Al8SbAs7 (F-43m), interstitial Mg, an ordered alloy by DD-RSH-CAM -> nearest-neighbour Mg–As distance, charge state +2 2.53 Å